Calculated properties

crystal	symmetry	system	experiment	theory	result
wurtzite AlSb	-	-4.5% (0001) biaxial strain	unstrained AlSb (F-43m): electron mass = 0.3 m_e (mean value)	DFT (PBEsol)	electron effective mass 0.27 mₑ
fcc Au	-	-	bulk modulus = 166 GPa (approximate)	DFT (PBE)	incompressibility 146 GPa
Li3BiS3	R3c	on the lattice of Li3BiSe3	-	DFT (PBEsol)	average nearest-neighbour interatomic distance 2.483 angstrom; mean bond length between the S site and its 5 nearest neighbours 2.568 angstrom
ordered SnS₀.₂₅Se₀.₅Te₀.₂₅	#25	-	-	r2SCAN meta-GGA	theoretical band gap 0.00 eV
In₅AlN₆	#8	-	-	PET-OMAD-S (machine-learned potential)	formation energy -0.23 eV per atom
ordered Hg₀.₅Zn₀.₅S	#156	pressure: 3 GPa	-	DFT (PBEsol)	frequency of the lowest Γ-point optical mode (negative values denote imaginary frequencies) 29.51 cm^-1
ordered Cs₀.₅Li₀.₅Cl₀.₅Br₀.₅	#160	-	-	DFT (PBE)	a-axis length 4.331 angstrom; lattice parameter c 22.98 angstrom; calculated density 3.406 g/cm^3; average nearest-neighbour interatomic distance 2.998 angstrom; min. Br–1NN distance 2.862 angstrom; maximum first-shell Br–neighbour separation r_max 2.862 angstrom
ordered Zr₀.₇₅Hf₀.₂₅O₂	#38	-	-	r2SCAN meta-GGA	atomic volume 11.2 Å^3/atom